Crystal  Symmetry  System  Method  Remark  Result
inverse trirutile WV2O6  -  -  HSE12s  doubtful  calculated electronic band gap 2.23 eV
Sr2CuO2Cl2  I4/mmm  neutral Cl vacancy, 35-atom cell, from the pure elements  hybrid DFT (HSE06)  doubtful: it includes the strain energy of another functional's geometry  ΔEf 2.71 eV
tetragonal In4AlP4Sb(100) surface  I-4m2  4.2 Å film  DFT (PBEsol)  -  mean NN distance 2.463 Å; extent of the slab's atomic coordinates along the surface normal 4.631 Å; shortest interatomic distance d_min 2.287 Å
tetragonal V2Pt3  I4/mmm  -  MACE-MPA-0 (machine-learned potential)  -  min. optical phonon freq. at Γ (imag. as negative) 55.63 cm^-1